| Formula | Space group | Method | Remark | Result |
|---|---|---|---|---|
| Cu$_{3}$NbTeSe$_{3}$ | R3m, #160 | r²SCAN | signs depend on the cell's orientation | piezo coefficient d15 -2.7 pC/N; piezo coefficient d22 -2.4 pC/N; piezo coefficient d31 -1.9 pC/N; piezo coefficient d33 2.3 pC/N |
| Pb$_{3}$ZrTi$_{2}$O$_{9}$ | Pmm2, #25 | r²SCAN | signs depend on the cell's orientation | piezo coefficient d15 -207 pC/N; piezo coefficient d24 -109 pC/N; piezo coefficient d31 17.4 pC/N; piezo coefficient d32 14.4 pC/N; piezo coefficient d33 -78.4 pC/N |
| AgGaSiSe$_{4}$ | I$\bar{4}$, #82 | r2SCAN+rVV10 and r2SCAN | signs depend on the cell's orientation | piezo coefficient d14 5.8 pC/N; piezo coefficient d15 -1.6 pC/N; piezo coefficient d31 -0.4 pC/N; piezo coefficient d36 2.5 pC/N |
| Y3Bi5O12 | I-43m | r²SCAN | signs depend on the cell's orientation | piezo coefficient d14 6.3 pC/N |
| NbSbO$_{4}$ | Pna2$_{1}$, #33 | r²SCAN | signs depend on the cell's orientation | piezo coefficient d15 9.2 pC/N; piezo coefficient d24 -46.9 pC/N; piezo coefficient d31 -1.1 pC/N; piezo coefficient d32 -89.7 pC/N; piezo coefficient d33 38.9 pC/N |
| CdZnS$_{2}$ | I$\bar{4}$2d, #122 | r²SCAN | signs depend on the cell's orientation | piezo coefficient d14 6.6 pC/N; piezo coefficient d36 7.0 pC/N |
| CaMg$_{2}$WO$_{6}$ | R3, #146 | r²SCAN | signs depend on the cell's orientation | piezo coefficient d11 -3.3 pC/N; piezo coefficient d14 5.8 pC/N; piezo coefficient d15 -7.2 pC/N; piezo coefficient d22 -1.4 pC/N; piezo coefficient d31 -0.2 pC/N; piezo coefficient d33 0.9 pC/N |
| Ag$_{3}$InF$_{8}$ | P1, #1 | PBEsol+U | signs depend on the cell's orientation | piezo coefficient d11 -1.5 pC/N; piezo coefficient d12 1.6 pC/N; piezo coefficient d13 -0.2 pC/N; piezo coefficient d14 2.5 pC/N; piezo coefficient d15 3.0 pC/N; piezo coefficient d16 1.1 pC/N |
| Au$_{3}$P$_{11}$ | Cm, #8 | r²SCAN | signs depend on the cell's orientation | piezo coefficient d31 0.2 pC/N; piezo coefficient d32 0.4 pC/N; piezo coefficient d33 3.2 pC/N; piezo coefficient d35 -3.4 pC/N |
| LaYV2O8 | I-4m2 | r²SCAN | signs depend on the cell's orientation | piezo coefficient d15 1.7 pC/N; piezo coefficient d31 -0.5 pC/N |
| TiMnRhSi | F$\bar{4}$3m, #216 | r²SCAN | signs depend on the cell's orientation | piezo coefficient d14 -4.8 pC/N |
| Sn4Se3S | Pm | r2SCAN+rVV10 and r2SCAN | signs depend on the cell's orientation | piezo coefficient d11 -6.0 pC/N; piezo coefficient d12 1.2 pC/N; piezo coefficient d13 3.5 pC/N; piezo coefficient d15 -1.0 pC/N; piezo coefficient d24 2.2 pC/N; piezo coefficient d26 -3.9 pC/N |
| AsP$_{5}$ | Cm, #8 | r2SCAN+rVV10 and r2SCAN | signs depend on the cell's orientation | piezo coefficient d31 -1.0 pC/N; piezo coefficient d32 0.4 pC/N; piezo coefficient d33 1.4 pC/N; piezo coefficient d35 -0.2 pC/N |
| HgZnS2 | Pna21 | r²SCAN | signs depend on the cell's orientation | piezo coefficient d15 12.7 pC/N; piezo coefficient d24 11.8 pC/N; piezo coefficient d31 3.6 pC/N; piezo coefficient d32 4.4 pC/N; piezo coefficient d33 -6.7 pC/N |
| KGdGeS$_{4}$ | P2$_{1}$, #4 | r2SCAN+rVV10 and HSE06 | signs depend on the cell's orientation | piezo coefficient d34 -5.7 pC/N; piezo coefficient d36 1.8 pC/N |
| AgZn2BO4 | I-42m | r²SCAN | signs depend on the cell's orientation | piezo coefficient d14 -8.3 pC/N; piezo coefficient d36 -5.5 pC/N |